Computed values

| compound | symmetry | functional | longitudinal speed of sound in a polycrystal [km/s] | transverse speed of sound in a polycrystal [km/s] | elastic Debye temperature [K] |
|---|---|---|---|---|---|
| CuLiMgSn | F-43m | PET-OMAD-S (machine-learned potential) | 4.142 | 2.106 | 277.5 |
| ordered NaBeAs0.5P0.5 | C2/m | hybrid DFT (HSE06) | 6.248 | 3.840 | 482.3 |
| FeIrTiZn | F-43m | MACE-MPA-0 (machine-learned potential) | 5.016 | 2.505 | 349.9 |
| Sc2TiTe4 | Cmmm | DFT (PBEsol) | 4.034 | 2.343 | 260.0 |
| ordered InPSTe2.5Se0.5 | P1 | DFT (PBEsol) | 2.601 | 1.396 | 148.7 |
| ordered Sr0.5Ca0.5Sb2 | P-1 | DFT (PBEsol) | 3.242 | 1.879 | 202.4 |
| GaPbSc3 | Pm-3m | DFT (PBEsol) | 4.465 | 2.614 | 295.1 |
| ordered Ba0.5Sr0.5Al2 | Imm2 | DFT (PBEsol) | 4.997 | 3.108 | 347.4 |
| MgZnBe2Se4 | I-4 | SG4 | 4.981 | 2.666 | 325.9 |
| Al3NbV2 | C2/m | hybrid DFT (HSE06) | 6.811 | 3.478 | 471.8 |
| ordered In0.5Ga0.5Se0.5S0.5 | Pm | HISS | 2.434 | 1.385 | 147.2 |
| Fe4PdTi | F-43m | MACE-MPA-0 (machine-learned potential) | 5.846 | 3.232 | 454.6 |
| Al3NiRh | Cmcm | hybrid DFT (HSE06) | 6.120 | 2.823 | 401.1 |
| CrMo2W | F-43m | BEEF-vdW | 5.968 | 3.191 | 430.8 |
| Ti6IrSb | Pm-3 | hybrid DFT (HSE06) | 5.532 | 2.740 | 359.9 |
| Y4AsBiSb2 | Cmmm | DFT (PBEsol) | 4.263 | 2.434 | 266.1 |
| OPtSc3 | Pm-3m | MACE-MPA-0 (machine-learned potential) | 5.132 | 2.732 | 356.7 |
| Al2B3Ga2P7 | Imm2 | DFT (r2SCAN) | 8.285 | 5.021 | 651.0 |
| CuMo3 | Pm-3n | PET-OMat-S (machine-learned potential) | 5.207 | 2.266 | 310.0 |
| Cu2Sc2Zn | Immm | DFT (PBEsol) | 4.992 | 2.401 | 316.9 |
| Sc2SbAs | P4/mmm | DFT (PBEsol) | 5.121 | 2.906 | 341.9 |
| Au3TaTe4 | P-43m | PET-OMAD-S (machine-learned potential) | 2.228 | 1.265 | 133.9 |
| CsKPt3Se4 | Fmm2 | BEEF-vdW | 1.930 | 0.982 | 105.3 |
| LaSb2Sc2Y | Imma | DFT (PBEsol) | 4.552 | 2.545 | 284.0 |